PBEsol run on NbInO4 (P2/c), chromium on the indium site (Cr(In)), 1-in-4 replacement finished: substitution energy = -0.28 eV
LDA run on chalcopyrite MgGeAs2, silver on the magnesium site (Ag(Mg)), 1-in-10 replacement (remark: doubtful: it includes the strain energy of another functional's geometry) finished: substitution energy = 1.76 eV
LDA run on Ge2N2O (Cm), arsenic on the germanium site (As(Ge)), 1-in-12 replacement (remark: doubtful: it includes the strain energy of another functional's geometry) finished: substitution energy = 3.41 eV
HSE06 run on Ag3AsS4 (Pmn2_1), selenium on the sulfur site (Se(S)) (site 1 of 3), 1-in-16 replacement finished: substitution energy = 0.08 eV
r²SCAN+SOC run on Al3ZnCu4 (Pmma), tin on the aluminum site (Sn(Al)) (site 1 of 3), 1-in-12 replacement (remark: doubtful) finished: substitution energy = 1.60 eV
r²SCAN run on InMg2PN4 (Pmn2_1), germanium on the indium site (Ge(In)), 1-in-8 replacement finished: substitution energy = 1.40 eV
HSE06+D3(BJ) run on 2H-SnS2 (P-3m1), V substituting for Sn, 1 in 9 (remark: doubtful: it includes the strain energy of another functional's geometry) finished: substitution energy = -0.30 eV
HSE06 run on YbK2CsP2O8 (P-3m1), nitrogen on the oxygen site (N(O)) (site 1 of 2), 1-in-16 replacement (remark: doubtful: it includes the strain energy of another functional's geometry) finished: substitution energy = 5.51 eV
PBEsol run on tetragonal VLaO4, gold on the vanadium site (Au(V)), 1-in-6 replacement finished: substitution energy = 12.08 eV
SevenNet-0 (machine-learned potential) run on Ba2Ga3Si (Fmmm), Al substituting for Si, 1 in 4 finished: substitution energy = 0.29 eV
PBEsol run on GaAl2N3 (C2/m), O substituting for N (site 1 of 4), 1 in 18 finished: substitution energy = -0.71 eV
PBEsol run on GeSi5C5Sn (P3), aluminum on the silicon site (Al(Si)) (site 1 of 3), 1-in-15 replacement finished: substitution energy = 1.09 eV
SCAN+rVV10 run on ordered Hf0.5Ti0.5VGe (I4mm), tantalum on the vanadium site (Ta(V)), 1-in-10 replacement (remark: doubtful: it includes the strain energy of another functional's geometry) finished: substitution energy = 0.22 eV
r²SCAN run on ordered Hg0.25Zn0.75S (Pm), arsenic on the sulfur site (As(S)) (site 3 of 4), 1-in-16 replacement finished: substitution energy = 2.68 eV
LDA run on BiSc4AsSe2 (P2/m), sulfur on the selenium site (S(Se)) (site 2 of 2), 1-in-8 replacement (remark: doubtful: it includes the strain energy of another functional's geometry) finished: substitution energy = -0.84 eV
r²SCAN+rVV10 run on BiInMg14 (P-6m2), calcium on the magnesium site (Ca(Mg)) (next to 1 Bi, 1 In and 10 Mg), 1-in-42 replacement finished: substitution energy = -0.29 eV
MACE-MPA-0 (machine-learned potential) run on In6NP3As2 (Pm), Ge substituting for In (site 2 of 6), 1 in 12 finished: substitution energy = 0.48 eV
SevenNet-l3i5 (machine-learned potential) run on NbTiZr2N4 (P4mm), chlorine on the nitrogen site (Cl(N)) (next to 4 Nb, 1 Ti and 1 Zr), 1-in-16 replacement finished: substitution energy = 2.37 eV
PET-MAD-S 1.6 (machine-learned potential) run on Al (I4/mmm), substitutional cadmium atom (Cd(Al)), 1-in-36 replacement finished: substitution energy = 0.56 eV
r²SCAN+SOC run on Ag2GeSbS4 (Pmn21), As substituting for S (site 2 of 3), 1 in 16 (remark: doubtful: it includes the strain energy of another functional's geometry) finished: substitution energy = 0.48 eV
LAK run on IrO2 (P4_2/mnm), scandium on the iridium site (Sc(Ir)), 1-in-8 replacement (remark: doubtful: it includes the strain energy of another functional's geometry) finished: substitution energy = -6.50 eV
PET-MAD-S 1.6 (machine-learned potential) run on Al6NAsSb4 (C2), bismuth on the antimony site (Bi(Sb)) (site 1 of 4), 1-in-16 replacement finished: substitution energy = 0.66 eV
LDA run on Zn7S4Se3 (R3), phosphorus on the selenium site (P(Se)), 1-in-6 replacement finished: substitution energy = 2.01 eV
PBEsol run on ordered Ca2NCl0.5I0.5 (R-3m), arsenic on the nitrogen site (As(N)), 1-in-8 replacement finished: substitution energy = 0.81 eV